DFT (r2SCAN) predicts that KLiPuO₃ (P2₁/m, monoclinic) has an absolute value of the spin moment μS at the Pu site (SOC included) of 3.33 Bohr magnetons and a net μ_spin (SOC) of 3.85 μB per formula unit.

DFT (r2SCAN) predicts that CoNiIr (C2/m, monoclinic) has a density of states at the Fermi energy including spin-orbit interaction of 1.03 per eV per atom and an atomisation energy per atom including spin-orbit effects of 5.16 eV atom⁻¹.

hybrid DFT (HSE06) predicts that Cs2ScF5 (P4/mmm) has a theoretical min. direct gap of 8.41 eV and a theoretical SOC-corrected band gap of 8.30 eV.

r2SCAN+rVV10 predicts that InGeF₃ (P2₁/m, monoclinic) has a number of electrons in occupied 5s states per In atom of 1.8, a mean energy of the filled indium 5s states measured from the valence band edge of -1.32 eV, a number of electrons in occupied 5p states per In atom of 0.5, a mean energy of the filled indium 5p states measured from the valence band edge of -3.79 eV, a number of electrons in occupied 4s states per Ge atom of 1.5 and a mean energy of the filled germanium 4s states measured from the valence band edge of -4.93 eV.

r2SCAN+rVV10 predicts that Au₂Cl₁₃ (P-1, triclinic) has a density of states at the Fermi energy including spin-orbit interaction of 0.36 per eV per atom.

r2SCAN+U+rVV10 predicts that Mn₂Br₃F (C2/m, monoclinic) has an effective electron mass in the b direction of 0.74 m₀.

DFT (r2SCAN) gives Ca₂Pt₄Sn₃ (Cmce, orthorhombic) a ρλ product along the least favorable axis of 20.3 ×10⁻¹⁶ Ω m².

DFT (r2SCAN) predicts that Ra₂GdOsO₆ (Fm-3m, cubic) has a formation energy from the elements of -2.67 eV atom⁻¹.

DFT (r2SCAN) predicts that Mn₃Se₄ (P-1, triclinic) has a DOS at EF of 0.11 per eV per atom.

DFT (r2SCAN) gives Mg₈Pd₂Sn (Imm2, orthorhombic) a ρλ product along the least favorable axis of 20.5 ×10⁻¹⁶ Ω m².

DFT (r2SCAN) predicts that Ta2Ga3 (C2/m) has an elastic constant C11 of 300 GPa, an elastic constant C12 of 85.6 GPa, an elastic constant C13 of 72.4 GPa, an elastic constant C22 of 230 GPa, an elastic constant C23 of 137 GPa and an elastic constant C33 of 237 GPa.

r2SCAN+U predicts that schafarzikite (FeSb₂O₄) has a hole mass parallel to the c-axis of 42 m₀.

r2SCAN+rVV10 gives C₁₆H₃₈Cl₂CuN₆O₈ (P-1, triclinic) an average volume per atom of 8.2 A^3/atom.

DFT (r2SCAN) predicts that YScGa₄ (Immm, orthorhombic) has a formation energy from the elements of -0.66 eV atom⁻¹.

DFT (r2SCAN) predicts that BaPr2MnS5 (I4/mcm) has an elastic constant C11 of 102 GPa, an elastic constant C12 of 46.2 GPa, an elastic constant C13 of 38.1 GPa, an elastic constant C33 of 108 GPa, an elastic constant C44 of 30.5 GPa and an elastic constant C66 of 39.4 GPa.

r2SCAN+U predicts that Ba₂NbVO₆ (I4/mmm, tetragonal) has a mean Bader effective charge QB of Ba of 1.58 e, a mean Bader effective charge QB of Nb of 2.79 e, a mean Bader effective charge QB of V of 1.98 e and a mean Bader effective charge QB of O of -1.32 e.

DFT (r2SCAN) gives AuRhS2 (C2/c) a ΔE(VB1–VB2) of 0.53 eV.

r2SCAN+U predicts that CoFe3V2(PO4)6 (P1) has an elastic constant C24 of -18.1 GPa, an elastic constant C25 of -2.6 GPa, an elastic constant C26 of -26.2 GPa, an elastic constant C34 of -11.9 GPa, an elastic constant C35 of -24.7 GPa and an elastic constant C36 of -4.8 GPa.

DFT (r2SCAN) predicts that PtZnSb (F-43m, cubic) has a 400–700 nm absorption cross section per volume of a sphere in water in the small-particle limit of 19 μm²/μm³ and a 700–1350 nm absorption cross section per volume of a sphere in water in the small-particle limit of 7.6 μm²/μm³.

r2SCAN+U predicts that K₂CaNpF₈ (I-4m2, tetragonal) has an electric field gradient Vzz at Ca of -0.178 ×10²¹ V/m², an EFG asymmetry (Ca) of 0.00, a magnitude of CQ(Ca) of 0.176 MHz, a max. NQR freq. (Ca) of 0.038 MHz, an electric field gradient Vzz at F of 4.59 ×10²¹ V/m² and an EFG asymmetry (F) of 0.13.

DFT (r2SCAN) gives La5YIn3 (P63/mcm) (remark: metallic, and in good metals electrons carry most of the heat) a B/G of 2.15, a compressional wave velocity of 3.12 km s⁻¹, a speed of sound (transverse waves) of 1.67 km s⁻¹, a vm of 1.87 km s⁻¹, a TD of 175 K and a lower limit of lattice thermal conductivity of 0.35 W/m-K.

DFT (r2SCAN) gives Fe₂PtGe (P4/mmm, tetragonal) a 400–700 nm absorption cross section per volume of a sphere in water in the small-particle limit of 17 μm²/μm³ and a 700–1350 nm absorption cross section per volume of a sphere in water in the small-particle limit of 5.7 μm²/μm³.

DFT (r2SCAN) predicts that Ca₃TiTa₃N₈ (R-3m, rhombohedral) has a ρλ product along the least favorable axis of 30.9 ×10⁻¹⁶ Ω m².

DFT (r2SCAN) predicts that Y₄Zn₂GaAl (R-3m, rhombohedral) has a mean Bader effective charge QB of Y of 1.44 e, a mean Bader effective charge QB of Zn of -1.20 e, a mean Bader effective charge QB of Ga of -1.81 e and a mean Bader effective charge QB of Al of -1.52 e.